Compound; Symmetry; System; Theory; Remark; Result
ordered PbTe0.5S0.5; R-3m, rhombohedral; temperature: 600, bands: hse06; Boltzmann transport at a constant relaxation time (r2SCAN's bands fitted to HSE06's, with spin-orbit coupling); -; Seebeck coefficient S at 600 K and zero doping -49 μV K⁻¹
ZrTa2C2; Immm, orthorhombic; -; r2SCAN; -; "modulus of rigidity 143 GPa; Young modulus 352 GPa"
MnFe4; Fmmm, orthorhombic; -; revTPSS; -; magnetic moment per atom 1.88 μ_B/atom
CaAg2S2; I41/amd; -; HSE06; -; calculated E_g 2.57 eV
TbWFe11; Imm2, orthorhombic; -; r2SCAN; -; formation energy per atom 0.05 eV/atom
(10-11) Ca3Al2O6 surface; R3, rhombohedral; -; r2SCAN; may be polar; surface energy γ 1.49 J/m²
LuMn3B2; P6/mmm, hexagonal; -; r2SCAN; -; V/N 11.9 Å³ per atom
TaZn3; Pm-3m; -; r2SCAN; -; formation energy per atom -0.11 eV/atom